First-principles data

Within DFT-r2SCAN, an O atom (bonded to 1 In and 2 Ga; 3.33 Å from the defect) at interstitial H (charge -1; as a hydroxyl; nearest metals Zn at 2.4 Å, Ga at 2.4 Å, Zn at 2.7 Å, In at 3.1 Å and In at 3.3 Å) in InGaZnO4 in the amorphous phase (remark: such values missed their lab check; a learned potential made the glass; metals trap two of the electrons, and in HSE06 such forms are almost never as stable as charge +1; includes a lasting rearrangement of the glass) is found to have a nuclear quadrupole coupling constant C_Q of ¹⁷O of 4.83 MHz and an asymmetry parameter of the nuclear quadrupole interaction of 0.83.